Computed values

Within PBEsol, ScInN2 [P-6m2] is found to have a formation energy from the elements of -0.89 eV atom⁻¹. Within LDA, Cs2Cd3N2S [P6/mmm] is found to have a formation energy from the elements of 0.14 eV atom⁻¹.